Calculated properties

MACE-MPA-0 (machine-learned potential) run on HfFeIr2Co2Al2 (space group P-4m2) (remark: without LO-TO splitting) finished: ω_max(Γ) = 340 cm^-1
r2SCAN+D3(BJ) run on In3Se2S (space group P3m1, no. 156) finished: hole conductivity effective mass (directional harmonic mean) = 0.260 m_e
hybrid DFT (HSE06) run on TlMgSbBr6 (space group P-31m, no. 162) finished: total-energy difference E − E(ordered P312) = 36.40 meV per atom
DFT-LDA run on Ca5Mg (space group C2/m, no. 12) (remark: doubtful: it includes the strain energy of another functional's geometry) finished: formation energy per atom = 0.02 eV/atom
DFT (PBEsol) run on ErAuZn4 (space group F-43m, no. 216) finished: magnetic moment per atom = 0.40 μB per atom
HSE06+D3(BJ) run on C6Cl2As2S4 (space group P2_1/c, no. 14) (remark: doubtful: it includes the strain energy of another functional's geometry) finished: formation energy per atom = 0.16 eV/atom
PET-OMat-S (machine-learned potential) run on Ta3Zr2CN4 (space group P3m1, no. 156) finished: formation energy per atom = -1.09 eV/atom
r2SCAN0 run on RbKCu4Cl4I2 (space group Pm, no. 6), (100) plane strained biaxially by +4.5% finished: calculated direct band gap = 4.371 eV